We ran HISS on orthorhombic ordered Ta0.5Nb0.5Bi [Pmm2] and found that its theoretical band gap is 0.00 eV.
As measured, unstrained MgO (phase not stated) has a band gap of 7.8 eV (bulk value, approximate). We ran PBEsol+D3(BJ) on hexagonal MgO (magnesium oxide) [P63mc] (fixed ZnO cell) and found that its theoretical band gap is 3.51 eV.